Calculated properties

## In4P3Sb [No. 38], +0.75% biaxial strain in the (100) plane
LDA results
energy relative to the unstrained cell: 1.155 meV/atom
mean in-plane stress, positive in tension: 0.904 GPa

## LaSr2NaSe4 [No. 10], -1.5% biaxial strain in the (001) plane
vdW-DF results
energy relative to the unstrained cell: 3.134 meV/atom
mean in-plane stress, positive in tension: -1.096 GPa

## delafossite CuLaO2 [No. 166], -1.2% biaxial strain in the (0001) plane
rev-vdW-DF2 results
energy relative to the unstrained cell: 3.006 meV/atom
mean in-plane stress, positive in tension: -2.086 GPa

## Mg2H2O3 [No. 164], -3% uniaxial strain along [11-20], other dimensions held
r²SCAN+D3(BJ) results
energy relative to the unstrained cell: 5.628 meV/atom
uniaxial stress, positive in tension: -7.475 GPa

## wurtzite ZnTe [P63mc], +1.2% biaxial strain in the (10-10) plane
Stillinger-Weber (force field) results
energy relative to the unstrained cell: 2.037 meV/atom
mean in-plane stress, positive in tension: 0.975 GPa

## RhIrMo2 [No. 123], +1.6% biaxial strain in the (001) plane
MACE-MPA-0 (machine-learned potential) results
energy relative to the unstrained cell: 12.71 meV/atom
mean in-plane stress, positive in tension: 8.352 GPa

## CrNb6 [No. 12], +1% uniaxial strain along [100], other dimensions held
GFN1-xTB (tight binding) results
energy relative to the unstrained cell: 1.023 meV/atom
uniaxial stress, positive in tension: 1.609 GPa

## RbLiWO4 [I-4], -3.6% uniaxial strain along [001]
PBEsol results
energy relative to the unstrained cell: 1.589 meV/atom
uniaxial stress, positive in tension: -0.834 GPa

## InAl2N3 [P-3m1], +3% uniaxial strain along [1-100], other dimensions held
PET-OMat-S (machine-learned potential) results
energy relative to the unstrained cell: 11.66 meV/atom
uniaxial stress, positive in tension: 12.04 GPa

## ZnGeN2 [I-42d], -1% biaxial strain in the (001) plane
r²SCAN results
energy relative to the unstrained cell: 1.852 meV/atom
mean in-plane stress, positive in tension: -2.495 GPa

## CoW [No. 51], +0.75% biaxial strain in the (001) plane
PET-MAD-S 1.6 (machine-learned potential) results
energy relative to the unstrained cell: 2.280 meV/atom
mean in-plane stress, positive in tension: 3.745 GPa

## Al2NP [Pmc21], -2% biaxial strain in the (010) plane
r²SCAN results
energy relative to the unstrained cell: 9.650 meV/atom
mean in-plane stress, positive in tension: -5.235 GPa